DFT results

1. Si(111)–CH₃ (one Si–CH₃ bond on each surface Si), Cl atom (in ClF, which has no bond to the surface; bonded to F) of reacted ClF3 (split into ClF (with no bond to the surface), CH3F (with CH3 from the slab, with no bond to the surface) and F (on Si)), surface concentration Γ = 0.87 nm⁻²: r2SCAN ΔSCF on r2SCAN+rVV10 geometries (remark: other products may be lower; less sure, as electrons probably drifted into a level that the hole pulls down; a charge-transfer final state, so the main line may lie higher) E_B(Cl 2p3/2) (adsorbate-free surface E_vac = 0, calibrated to one experimental line) 203.52 eV
2. solid Zn4(C5H9O2)4(Et)4 (C5H9O2 has SMILES [O-]CC1CCCO1), crystal of discrete molecules packed in I41/a, 2 f.u. in the primitive cell: PBE0-D4//rev-vdW-DF2 (remark: the same calculation in rev-vdW-DF2 missed its lab check on differences between like compounds; melting and decomposition are ignored; this method overstates metal-organics' vapor pressures, on average over tenfold) base-10 logarithm of the vapor pressure in Pa at 25 °C -7.1, base-10 logarithm of the vapor pressure in Pa at 175 °C 1.6, base-10 logarithm of the vapor pressure in Pa at 225 °C 3.4, base-10 logarithm of the vapor pressure in Pa at 275 °C 4.9, subl. temp. (VP = 1 mmHg) 461 K